Calculated properties

Formula, Space group, Theory, Result
CsCeIn2Cl6, #146, r2SCAN+U, electron density of states mass 38 m_e; effective density of conduction states at 300 K 5.9e+21 per cm³; distance to the next conduction band of its spin 0.00 eV; distance to the conduction bottom of the other spin 0.82 eV; hole density of states mass 19 m_e; effective density of valence states at 300 K 2.1e+21 per cm³
TmMg2, P63/mmc, r²SCAN, interband ε2 (3 eV) 9.2; interband ε2 (5 eV) 4.8
Li2Pu2Br7, P-1, r2SCAN+rVV10, net moment 1.00 μB per atom
Ba3MnN4, #61, r²SCAN, states at the Fermi level per eV per atom of its element (Ba 5d) 0.17; states at the Fermi level per eV per atom of its element (Mn 3d) 1.51; states at the Fermi level per eV per atom of its element (N 2p) 0.38
LiCuGeS3, #11, r2SCAN+rVV10, electron mass within layers 0.30 m_e; electron density of states mass 1.0 m_e; effective density of conduction states at 300 K 2.6e+19 per cm³; distance to the next conduction band 0.35 eV; hole mass 1.3 m_e; hole mass within layers 0.86 m_e
LaCuC, C2/m, r²SCAN, absorption of a small sphere in water (400 to 700 nm) 25 μm²/μm³; absorption of a small sphere in water (700 to 1350 nm) 8.0 μm²/μm³
LuFe2O4, #1, r2SCAN+U, nearest neighbours (Fe–O) 1.92 Å; nearest neighbours (Lu–O) 2.20 Å
Ca3P3N7, P2/c, GW (G0W0 from r2SCAN), computed least direct gap 5.59 eV; quasiparticle weight at valence top 0.79; quasiparticle weight at conduction bottom 0.83